First-principles data

## LiGeSi7 in P-43m
hybrid DFT (HSE06) results
formation energy: 0.10 eV/atom

## Ga2CrSe4 in P-3m1
r2SCAN+rVV10 results
volume: 23.5 Å³/atom

## Cu14Hg6CdIn13BS35 in P1
r2SCANh results
density: 5.30 g/cm³

## NbZrSrBaO6 in P3
DFT (r2SCAN) results
calculated band gap: 0.00 eV

## Ba4P2S in Pnma, (0 0 1)-oriented surface
r2SCAN+rVV10 results
surface energy: 0.47 J/m2

## Os2WNb5 in P-4m2, (2 1 2)-oriented surface
DFT (r2SCAN) results
surface energy: 3.12 J/m2

## V2La2NaKO8 in P4mm
hybrid DFT (HSE06) results
calculated least direct gap: 3.11 eV

## Ta7Li4PoO22 in R3
r2SCANh results
formation energy: -2.75 eV/atom

## Co3NaO6 in Cmcm
DFT (r2SCAN) results
density: 4.36 g/cm³
energy above competing phases: 12 meV/atom
cohesive energy: 4.58 eV/atom
states at Fermi level: 0.07 per eV per atom

## Cd16AuGe8Si8P31 in P1
r2SCANh results
calculated band gap: 1.26 eV

## TaSn2F9 in P213
r2SCAN+rVV10 results
formation energy: -2.98 eV/atom

## Au10Mg2Ba7 in Immm
DFT (r2SCAN) results
formation energy: -0.76 eV/atom

## Pt3Pd4Ni2 in Cmmm
DFT (r2SCAN) results
net magnetic moment: 0.50 μB/atom

## InGa3B4O12 in C2/c
G0W0@r2SCAN (with r2SCAN's spin-orbit coupling added) results
calculated least direct gap by G0W0 with spin-orbit coupling: 6.12 eV
calculated excess of the least direct gap over the band gap by G0W0 with spin-orbit coupling: 0.25 eV

## Co2FeV in P4/mmm
DFT (r2SCAN) results
largest atomic moment: 2.47 μB
magnetisation: 0.74 T
size of the spin polarisation at Fermi level: 93 %

## Ga7Hf10 in P-31m, (10-10)-oriented surface
DFT (r2SCAN) results
work function: 4.63 eV